Computed values

r²SCAN run on Ca4Pt (No. 141) (remark: metallic, and in good metals electrons carry most of the heat) finished: bulk over shear modulus = 1.81, longitudinal sound speed = 3.81 km/s, transverse sound speed = 2.15 km/s, mean sound speed = 2.39 km/s, Debye temperature = 218 K, minimum lattice thermal conductivity = 0.42 W/(m K)
r²SCAN run on AuIn (No. 63) finished: resistivity times mean free path along worst axis = 12.9 ×10⁻¹⁶ Ω m²
r²SCAN run on LiTlCdO3 (No. 11) finished: electrons per atom (filled shells, O 2p) = 5.1, band centre from the valence band top (filled shells, O 2p) = -1.87 eV
r²SCAN run on Y2IrGe2 (No. 12) finished: volume = 20.7 Å³/atom
r2SCAN+rVV10 run on Na3TlNp2Te6 (No. 12) finished: volume = 32.6 Å³/atom
r²SCAN run on La3Zr (No. 139) finished: mean Bader basin volume (La) = 30.8 Å³, mean Bader basin volume (Zr) = 36.3 Å³
r²SCAN run on Y2TaIr3 (P63/mmc) finished: plasma frequency = 3.40 eV, rms Fermi velocity = 3.57 ×10⁵ m/s, resistivity times mean free path = 16.2 ×10⁻¹⁶ Ω m², lowest plasma frequency = 3.34 eV, highest plasma frequency = 3.50 eV, resistivity times mean free path along best axis = 16.1 ×10⁻¹⁶ Ω m²
r²SCAN run on Y2ScCBi (P4/mmm) finished: reflectance (450 nm) = 33 %, reflectance (550 nm) = 33 %, reflectance (633 nm) = 38 %, reflectance (650 nm) = 41 %